Computed values

With r2SCAN, we obtain for hafnium tin boride (Hf2SnB2) in R-3m, rhombohedral a formation enthalpy of -0.73 eV per atom. With rev-vdW-DF2, we obtain for As2K2S6Sn in P-3, trigonal a formation enthalpy of -0.66 eV per atom.